Computed values

## amorphous InGaZnO4 of low density (5.24 g/cm³), O vacancy (charge +1; the missing O was bonded to 1 Ga and 2 Zn; nearest metals Ga at 1.9 Å, Zn at 2.3 Å, Zn at 2.3 Å, Zn at 3.1 Å and In at 3.7 Å)
LAK on r²SCAN geometries results
remark: not checked against measurements; a learned potential made the glass; this form is never the stable one in HSE06
root-mean-square width of the entire electron spin resonance spectrum arising from indium, gallium and hydrogen hyperfine interactions: 115.1 mT
standard deviation of the full EPR spectrum due to In, Ga and H hyperfine splittings excluding the largest-contributing nucleus: 15.6 mT
PR_spin (fraction of cell, ≈170 atoms): 0.029

## amorphous In-Ga-Zn-O (In:Ga:Zn = 1:4:1), O vacancy holding one H (charge 0; as H on metal; the missing O was bonded to 2 Ga; nearest metals Ga at 1.8 Å, Ga at 2.5 Å, Zn at 2.7 Å, Ga at 2.8 Å and Zn at 3.0 Å)
LAK on r²SCAN geometries results
remark: not checked against measurements; a learned potential made the glass; this form is never the stable one in HSE06
root-mean-square width of the entire electron spin resonance spectrum arising from indium, gallium and hydrogen hyperfine interactions: 115.9 mT
standard deviation of the full EPR spectrum due to In, Ga and H hyperfine splittings excluding the largest-contributing nucleus: 22.1 mT
PR_spin (fraction of cell, ≈170 atoms): 0.036